Computed values

Interstitial O at the As core of the 60° perfect dislocation in cubic gallium monoarsenide in F-43m (Burgers vector 1/2⟨110⟩, line along ⟨110⟩, glide plane (111), core structure: glide set, with a 5/7 ring and a single period, one defect per 16.0 Å of line) was studied in r2SCAN, where its shortest interatomic distance to O at the core in charge state 0 equals 1.76 Å, its Löwdin charge on O at the dislocation core in charge state 0 equals -0.72 e, its lowest-energy site to core center distance (q = 0) equals 2.9 Å and its percentage excess in Voronoi volume, in the pristine core, at its preferred site in charge state 0 equals 6.4 %.